DFT results

1. reaction H2O2* → 2 OH* on Rh(111) precovered with 1.9 (MeCp) per nm², slab cell with a surface area of 1.57 nm²: rev-vdW-DF2 (remark: this method missed its lab check on clean surfaces' barriers; any barrier to entering the layer is left out) transition-state energy referenced to the vapor-phase reactant -0.67 eV